First-principles data

According to DFT-PBEsol, Zn3MgO4 [#115] has a lowest optical phonon at the zone centre (negative if imaginary) of 99.74 cm⁻¹, a mean lattice thermal conductivity at 300 K of 31.60 W/(m K), a lattice thermal conductivity across the c axis at 300 K of 34.39 W/(m K), a lattice thermal conductivity along the c axis at 300 K of 26.03 W/(m K) and a mean lattice thermal conductivity at 300 K with a single isotope of each element of 34.06 W/(m K).